| Formula | Symmetry | Case | Theory | Remark | Result |
|---|---|---|---|---|---|
| monoclinic Rb4FeCrO8 | P2_1/m, #11 | - | r2SCAN+U | the magnetic order is undecided | site magnetic moment (max.) 1.43 μB; volume magnetization μ_0M 0.09 T; magnetic energy difference ΔE = E_other − E_FM (lowest-energy other order) 0.0 meV per magnetic atom |
| tetragonal KBa4Be4Nb2O6(BO3)4ICl2 | P4_2nm, #102 | - | DFT-r2SCAN | - | bulk elastic modulus 62 GPa |
| pseudobrookite-type magnesium dititanate | - | (0 1 1) face | DFT-r2SCAN | - | surface energy per unit area 1.05 J/m^2 |
| tetragonal Cu2ZnBr4 | I-42m, #121 | - | r2SCAN+rVV10 | - | bulk elastic modulus 29 GPa |
| wurtzite beryllium sulphide | - | (21-30) face | r2SCAN+rVV10 | - | surface energy per unit area 0.81 J/m^2 |
| Ω-U2Mo | - | - | DFT (LDA) | - | ΔH_f 0.03 eV per atom |
| In4Bi3 | I-43d | (321) surface | DFT-r2SCAN | - | surface energy per unit area 0.35 J/m^2 |
| monoclinic NaNi3O6 | C2/m, #12 | temperature: 300 | r2SCAN+U | without scattering by spins | largest eigenvalue of κ_lat (r2SCAN+U, phonon BTE, T = 300 K) 20.04 W m-1 K-1; κ_l,avg (300 K, isotopically pure, BTE, r²SCAN+U) 14.17 W m-1 K-1; r2SCAN+U phonon thermal conductivity in the a direction at 300 K from Boltzmann transport theory 20.04 W m-1 K-1; lattice thermal conductivity along the b axis at 300 K (BTE, r2SCAN+U) 19.84 W m-1 K-1; r²SCAN+U Boltzmann transport lattice thermal conductivity κ_lat along [001] at 300 K 3.40 W m-1 K-1 |
| orthorhombic Li6WNiAs4 | I222, #23 | - | r2SCAN+rVV10 | - | magnetic moment 0.00 μ_B/atom |
| hexagonal Ni2Te | P6_3/mmc, #194 | - | DFT-r2SCAN | - | shear modulus 28 GPa; Young modulus 79 GPa |
| orthorhombic BiCuTe2 | Pnma, #62 | - | r2SCAN+rVV10 | - | bulk elastic modulus 42 GPa |
| orthorhombic ordered Hf0.5Zr0.5O2 | Cmmm, #65 | - | DFT-r2SCAN | - | ΔH_f -3.72 eV per atom |
| monoclinic GeSi2O6 | C2, #5 | - | DFT-r2SCAN | - | bulk elastic modulus 42 GPa |
| triclinic Ag6Cd3Sb4Se9S3 | P1, #1 | - | DFT-r2SCAN | - | largest principal value of the r2SCAN BTE lattice thermal conductivity tensor at 300 K 0.46 W m-1 K-1 |
| tetragonal Rb2ZnGaAs2Br | I-4m2, #119 | - | DFT-r2SCAN | - | ΔH_f -0.92 eV per atom |
| MgCoGe | P4/nmm | - | DFT-r2SCAN | - | electrical resistivity due to phonon scattering at 300 K in the direction of highest conductivity, calculated with r²SCAN 15.64 micro-ohm cm; ρ_max/ρ_min over crystal directions in r2SCAN 1.15; phonon-limited resistivity at 77 K from the Ziman formula (r2SCAN) 2.57 micro-ohm cm; r2SCAN relative temperature coefficient of the electron-phonon resistivity, d(ln ρ)/dT, at 300 K 0.366 % per K; Drude mean free time of electrons at 300 K from the r2SCAN functional 13.8 fs; ħω_p (r²SCAN) 4.55 eV |